We ran r2SCAN on cleavage through a sheet of Ag on Cu sites in the (111) plane of Cu (space group Fm-3m) (6.03 Ag per nm² or 1 per 3 primitive cells of the plane, neutral cell, cut between atomic planes 2.06 Å apart) and found that its rigid separation energy (rigidly separated, far apart) is 2.736 J/m².
We ran r2SCAN on cleavage through a sheet of P on Si sites in the (111) plane of Si (space group Fd-3m) (7.8 P per nm² or 1 per primitive cell of the plane, neutral cell, cut between atomic planes 2.36 Å apart) and found that its rigid separation energy (at a rigid opening of 2.2 Å) is 1.396 J/m² and its rigid separation energy (rigidly separated, far apart) is 1.447 J/m².